{"formula": "clean (0001) surface of ruthenium", "case": "H2O adsorbed on a full inhibitor layer of butanoic acid (bound by nPrCOOH → C4H7O2* + ½ H2; 6.3 per nm²), slab cell with a surface area of 1.57 nm²", "xc": "RPBE//r2SCAN+rVV10", "remark": "r2SCAN+rVV10 missed its lab check on layers' densities and losses; includes a rearrangement of the surface", "adsorption energy of the intact molecule, negative when bound [eV]": -0.05}
{"formula": "clean TiN(100) surface", "case": "tricarbonyl(trimethylenemethane)ruthenium adsorbed on a full inhibitor layer of 2,2,6,6-tetramethyl-3,5-heptanedione (enol) (bound by Hthd → C11H19O2* + ½ H2; 1.7 per nm²), less one molecule per cell,, slab cell with a surface area of 1.78 nm²", "xc": "r2SCAN+rVV10", "remark": "not checked against measurements; its electronic state is in doubt", "adsorption energy of the intact molecule, negative when bound [eV]": -1.51}
{"formula": "clean (110) surface of tungsten", "case": "Mo(C6H6)2 adsorbed on a full inhibitor layer of aniline (bound by aniline → C6H6N* + ½ H2; 2.7 per nm²), less one molecule per cell,, slab cell with a surface area of 1.48 nm²", "xc": "optB88-vdW//r2SCAN+rVV10", "remark": "not checked against measurements; a structure isn't fully relaxed", "adsorption energy of the intact molecule, negative when bound [eV]": -0.85}
{"formula": "a-HfO2 (6.7 OH/nm²)", "case": "trimethylgallium adsorbed on a full inhibitor layer of butanethiol (bound by BuSH + OH* → C4H9S* + H2O; 3.3 per nm²), slab cell with a surface area of 1.19 nm²", "xc": "r2SCAN+rVV10", "remark": "not checked against measurements; one patch of a glass that a learned potential made", "adsorption energy of the intact molecule, negative when bound [eV]": -0.97}
{"formula": "low-cristobalite SiO2(101) carrying 4.9 surface-bound OCH3 species per nm²", "case": "RuO4 adsorbed, slab cell with a surface area of 1.63 nm²", "xc": "HSE06-D3(BJ)//r2SCAN+rVV10", "remark": "not checked against measurements", "adsorption energy of the intact molecule, negative when bound [eV]": -0.49}
{"formula": "bare Cu(111)", "case": "(1-ethyl-1,4-cyclohexadiene)(ethylbenzene)ruthenium adsorbed on a full inhibitor layer of acetic acid (bound by AcOH → C2H3O2* + ½ H2; 6.7 per nm²), less one molecule per cell,, 1.48 nm² cell", "xc": "optB88-vdW//r2SCAN+rVV10", "remark": "not checked against measurements", "adsorption energy of the intact molecule, negative when bound [eV]": -0.87}